First-principles data

compound  space group  theory  result
tetragonal Sc5PtGa4  P4/mmm  r2SCAN  nearest neighbours (Sc–Pt) 2.84 Å; nearest neighbours (Sc–Ga) 2.89 Å
Cs2PbFeBr6  Immm  r2SCAN+U+rVV10  nearest neighbours (Fe–Br) 2.61 Å; nearest neighbours (Pb–Br) 2.95 Å; nearest neighbours (Cs–Br) 3.93 Å
monoclinic Na2LiBO3  C2  r2SCAN  nearest neighbours (B–O) 1.37 Å; nearest neighbours (Li–O) 1.86 Å; nearest neighbours (Na–O) 2.21 Å
monoclinic Sr6IrN  C2/m  r2SCAN+rVV10  nearest neighbours (Sr–N) 2.65 Å; nearest neighbours (Sr–Ir) 2.89 Å
monoclinic NaGaMo2O8  C2/c  r2SCAN  nearest neighbours (Mo–O) 1.72 Å; nearest neighbours (Ga–O) 1.94 Å; nearest neighbours (Na–O) 2.37 Å
tetragonal IrPd12Pt3  P4/mmm  r2SCAN  nearest neighbours (Ir–Pd) 2.73 Å; nearest neighbours (Pd–Pd) 2.73 Å; nearest neighbours (Pd–Pt) 2.76 Å
orthorhombic La2Ag3  Fdd2  r2SCAN  nearest neighbours (Ag–Ag) 2.82 Å; nearest neighbours (La–Ag) 3.13 Å
orthorhombic iron(III) niobate  Pnc2  r2SCAN+U  nearest neighbours (Nb–O) 1.88 Å; nearest neighbours (Fe–O) 2.00 Å
monoclinic Tl2BaMnBr6  P21/c  r2SCAN+U+rVV10  nearest neighbours (Mn–Br) 2.69 Å; nearest neighbours (Ba–Br) 3.17 Å; nearest neighbours (Tl–Br) 3.22 Å
monoclinic KMgCl3·6H2O  C2/c  r2SCAN  nearest neighbours (O–H) 0.97 Å; nearest neighbours (Mg–O) 2.05 Å; nearest neighbours (H–Cl) 2.16 Å; nearest neighbours (K–Cl) 3.25 Å
hexagonal MnCuGa  P63/mmc  r2SCAN  nearest neighbours (Cu–Ga) 2.40 Å; nearest neighbours (Mn–Mn) 2.75 Å
orthorhombic Cu4Au3  Immm  r2SCAN  nearest neighbours (Cu–Cu) 2.58 Å; nearest neighbours (Cu–Au) 2.65 Å
monoclinic Li2PdF4  P21/c  r2SCAN  nearest neighbours (Li–F) 1.95 Å; nearest neighbours (Pd–F) 1.98 Å
Ba2HfTe2S2  I4/mmm  r2SCAN+rVV10  nearest neighbours (Hf–S) 2.50 Å; nearest neighbours (Hf–Te) 2.91 Å; nearest neighbours (Ba–S) 3.38 Å
NaLaP4O12  P21/c  r2SCAN  nearest neighbours (P–O) 1.49 Å; nearest neighbours (Na–O) 2.37 Å; nearest neighbours (La–O) 2.44 Å
TiW  P21/m  r2SCAN  nearest neighbours (Ti–W) 2.66 Å; nearest neighbours (W–W) 2.71 Å
hexagonal Fe4Pd5  P63/mcm  r2SCAN  nearest neighbours (Fe–Pd) 2.48 Å; nearest neighbours (Fe–Fe) 2.61 Å; nearest neighbours (Pd–Pd) 2.61 Å
monoclinic Cu2ZnTe3  Cc  r2SCAN+rVV10  nearest neighbours (Cu–Te) 2.52 Å; nearest neighbours (Zn–Te) 2.61 Å
tetragonal Cs3Hg2F7  I4/mmm  r2SCAN  nearest neighbours (Hg–F) 2.25 Å; nearest neighbours (Cs–F) 2.94 Å
tetragonal TbFe2B2  I4/mmm  r2SCAN  nearest neighbours (Fe–B) 2.06 Å; nearest neighbours (Tb–B) 2.83 Å
NaTlCo2Cl6  C2/c  r2SCAN+U+rVV10  nearest neighbours (Co–Cl) 2.23 Å; nearest neighbours (Na–Cl) 2.71 Å; nearest neighbours (Tl–Cl) 3.15 Å
tetragonal ScFe2B2C  I4/mmm  r2SCAN  nearest neighbours (B–C) 1.47 Å; nearest neighbours (Fe–B) 2.13 Å; nearest neighbours (Sc–C) 2.36 Å
rhombohedral Li2BiIrO6  R3  r2SCAN  nearest neighbours (Ir–O) 1.91 Å; nearest neighbours (Li–O) 1.93 Å; nearest neighbours (Bi–O) 2.14 Å
Cs2Cu2PuO6  R-3m  r2SCAN  nearest neighbours (Cu–O) 1.84 Å; nearest neighbours (Pu–O) 2.04 Å; nearest neighbours (Cs–O) 3.18 Å
tetragonal Y2Sc2BiSb  I4mm  r2SCAN+rVV10  nearest neighbours (Sc–Sb) 3.05 Å; nearest neighbours (Sc–Bi) 3.11 Å; nearest neighbours (Y–Sb) 3.15 Å
trigonal Sr2YbS3  P-3m1  r2SCAN+rVV10  nearest neighbours (Yb–S) 2.84 Å; nearest neighbours (Sr–S) 2.97 Å
monoclinic Ag2AlTi2S6  C2/m  r2SCAN  nearest neighbours (Al–S) 2.38 Å; nearest neighbours (Ti–S) 2.40 Å; nearest neighbours (Ag–S) 2.44 Å
rhombohedral Sr2Ni5Zn12  R-3m  r2SCAN  nearest neighbours (Ni–Ni) 2.47 Å; nearest neighbours (Ni–Zn) 2.48 Å; nearest neighbours (Sr–Ni) 3.12 Å
Rb3Y(AsO4)2  P-3m1  r2SCAN  nearest neighbours (As–O) 1.65 Å; nearest neighbours (Y–O) 2.24 Å; nearest neighbours (Rb–O) 2.68 Å
trigonal SrInSnH  P3m1  r2SCAN+rVV10  nearest neighbours (In–H) 1.91 Å; nearest neighbours (Sr–H) 2.70 Å; nearest neighbours (In–Sn) 2.80 Å
monoclinic K2Pd2USe4  C2/m  r2SCAN+rVV10  nearest neighbours (Pd–Se) 2.50 Å; nearest neighbours (U–Se) 2.78 Å; nearest neighbours (K–Se) 3.28 Å
Sc6CoRh2  Fmmm  r2SCAN  nearest neighbours (Sc–Co) 2.75 Å; nearest neighbours (Sc–Rh) 2.76 Å